With HSE06 on r2SCAN geometries, we obtain for a Zn atom (bonded to 5 O at 1.94 to 2.15 Å) in a-InZnO (In:Zn = 1:2) (defect-free, melt-quenched sample 7) (remark: such values missed their lab check; a learned potential made the glass) a ⁶⁷Zn NQCC (C_Q) of -9.0 MHz. Calculations on vanadium substituting for aluminum in alpha-Al$_2$O$_3$ [R$\bar{3}$c, rhombohedral] (charge -1, spin 3/2, about C3 symmetry, nucleus: Al with 6 O at 1.81 to 1.98 Å, 3.52 Å from the atom with the most spin, mean of 3 alike) with DD-PBE0 on HSE06 geometries yield an aluminum-27 nuclear quadrupole coupling eQV_zz/h of -3.82 MHz and an atomic spin population (Voronoi partitioning) of 0.002 electrons. Calculations on the reaction Hf-O + NH3 → Hf-NH2 + H-O of one molecule with one Hf-O bond in non-crystalline Hf$_2$Si$_2$O$_5$N$_2$ (one representative bond, d(Hf–O) = 2.03 Å, attacked Hf bound to 5 O + 1 N, leaving O to 1 Si + 2 Hf, angles to the bond at O = 84°, 131°) with transition-state theory on r2SCAN+rVV10 (remark: not checked against measurements; a learned potential made the glass; other bonds change too; may be several orders of magnitude too high; the search is unsure in glasses with a metal; the attacked bond doesn't fully break; no tunnelling or back reaction) yield a log₁₀ k$_{eff}$ (effective rate per bond in s⁻¹, equilibrium with 1 bar gas, 25 °C) of -27.6. With transition-state theory on HSE06-D3(BJ)//r2SCAN+rVV10 with a ωB97M-V cluster correction, we obtain for the reaction Ge-O-H* + SiCl4 → Ge-O-SiCl3* + HCl (next cycle's ligand exchange; following O-H* + GeCl4 → O-GeCl3* + HCl and then O-GeCl3* + H2O → O-GeCl2(OH)* + HCl and then O-GeCl2(OH)* + H2O → O-GeCl(OH)2* + HCl and then O-GeCl(OH)2* + H2O → O-Ge(OH)3* + HCl; the grafted Ge is bonded to one O of the surface) on hydroxylated α-cristobalite SiO$_2$(101) (single silanols, 4.9 OH/nm²) (cell area 1.63 nm²) (remark: r2SCAN+rVV10 missed its lab check on barriers; a lower path may exist) a base-10 logarithm of the forward reaction rate (s⁻¹ per vacant site) for the gaseous reactant at 1 Torr and 100 °C of -3.8, a base-10 logarithm of the forward reaction rate (s⁻¹ per vacant site) for the gaseous reactant at 1 Torr and 200 °C of -2.8, a base-10 logarithm of the forward reaction rate (s⁻¹ per vacant site) for the gaseous reactant at 1 Torr and 300 °C of -2.1, a base-10 logarithm of the forward reaction rate (s⁻¹ per vacant site) for the gaseous reactant at 1 Torr and 400 °C of -1.5, a log10(k/s⁻¹) from the adsorbed state at 100 °C of 1.4 and a log10(k/s⁻¹) from the adsorbed state at 200 °C of 3.6. Calculations on the Pt$_{\mathrm{Si}}$–Bi$_{\mathrm{Si}}$ center in c-Si (total spin moment of 0 μB in the +1 charge state and 1 μB in the 0 charge state) with HSE (remark: the spin is unsure) yield an E(0/+) - E$_{VBM}$ of 0.52 eV and an E$_{CBM}$ - E(0/+) of 0.62 eV. Calculations on oxygen-doped silicon (Fd-3m) with a substitutional dopant concentration of 7.7×10²⁰ cm⁻³ (1.56 at.%) (periodic impurities in the neutral charge state, lattice vectors from r2SCAN before doping, defect point group C$_{2v}$, SOC off) with LAK on r2SCAN geometries (remark: not checked against measurements; one dopant per cell can't show mixed charge states) yield a host-band free-carrier count per dopant of 0.00. Calculations on the Ga$_{\mathrm{Si}}$–Be$_{\mathrm{Si}}$ center in 4H-SiC (4H polytype, charge 0, spin 1/2, on the hexagonal site of Si and the hexagonal site of Si, about C1 symmetry, nucleus: Ga with 4 C at 1.97 to 2.09 Å, part of the defect, 3.57 Å from the atom with the most spin) with DD-PBE0 on HSE06 geometries (remark: not fully relaxed; probably depends on the cell's size; the isotropic part lacks core polarization) yield a ⁶⁹Ga isotropic hyperfine coupling of -32.7 MHz and an axial hyperfine coupling constant b of ⁶⁹Ga (with A∥ = a + 2b) of 5.17 MHz. Calculations on the reactant complex (RC) of the protolysis Ta(OH)$_2$I$_3$(g) + H$_2$O(g) → Ta(OH)$_3$I$_2$(g) + HI(g) (2S+1 = 1) with ωB97X-D3(BJ) yield a ΔS with respect to the free reactants at 298 K and 1 bar of -133.3 J/(mol K) and a net Hirshfeld charge on the first reactant moiety of -0.18 e. With optB88-vdW//rev-vdW-DF2, we obtain for the reaction Ir(EtCp)(cod)* → Ir(cyclo[CCH2CH2CHCHCH2CH2CH])(EtCp)* + H* on Ir(211) precovered with 7.7 CO per nm² (1.82 nm² cell, cod: 1,5-cyclooctadiene) (remark: the same calculation in rev-vdW-DF2 missed its lab check on clean surfaces' barriers; the barrier may be too high, as the path starts above the reactants' lowest state) an energy barrier for the surface reaction from the adsorbed initial state of 1.81 eV. With HSE06 on r2SCAN geometries, we obtain for a Ga atom (bonded to 5 O; 3.38 Å from the defect) at an O vacancy (charge +2; the missing O was bonded to 2 Ga and 1 Zn; nearest metals Ga at 1.6 Å, Ga at 2.4 Å, Zn at 2.8 Å, Ga at 3.4 Å and Ga at 3.6 Å) in amorphous Ga-Zn oxide (Ga:Zn = 5:1) (remark: such values missed their lab check; a learned potential made the glass) a ⁷¹Ga quadrupole coupling constant (C_Q) of 5.7 MHz. Calculations on S-substituted GaAlAs$_2$ (P-4m2, 6.25% of the As sublattice, dopant concentration 1.4×10²¹ cm⁻³) (non-SOC calculation, ordered alloy host at its undoped r2SCAN lattice constants, periodic neutral impurity array) with LAK on r2SCAN geometries (remark: not checked against measurements) yield a Fermi energy measured from the bottom of the conduction band for rigid filling of the undoped host bands with as many electrons of 0.498 eV and a rigid-band density of states at the Fermi level of the undoped host at the same electron concentration of 7.5e+21 per eV per cm³. Calculations on an N atom (in C6H18N3Zr; bonded to 2 C and Zr; one of 2 alike) of the adsorbed product of the step O-H* + Zr(NMe2)4 → O-Zr(NMe2)3* + HNMe2 on hydroxyl-covered β-Ga$_2$O$_3$(010) slab with 5.8 terminal and 5.8 bridging OH per nm² of surface (areal coverage of 0.73 per square nanometer) with r2SCAN+rVV10 (remark: the product may have lower forms) yield a N-C bond length (min) of 1.44 angstrom, a longest N–C bond length of 1.45 angstrom, a bond distance R(N–Zr) of 2.07 angstrom and a perpendicular height above the outermost heavy atom of the adsorbate-free substrate of 1.7 angstrom.